Calculated properties

clean Ru(0001), reaction Al(iBu)3 → AlC4H9* + C4H9* + C4H9* (in which further bonds part too; Al(iBu)3 = triisobutylaluminium), supercell area of 1.57 nm²; rev-vdW-DF2//r²SCAN+rVV10 (remark: not checked against measurements; other bonds change too); energy change from isolated reactants to adsorbed products, surface annealed -3.48 eV
*MoOI₃ → *MoOI₂ + *I on Mo(110) predosed with oxygen to 8.0 atoms nm⁻², A = 1.12 nm²; optB88-vdW//rev-vdW-DF2 (remark: this method puts whole depositions too far uphill; the layer rearranges into a higher form than its reference, and a lower one may exist); reaction energy at infinite separation of the adsorbed species -0.13 eV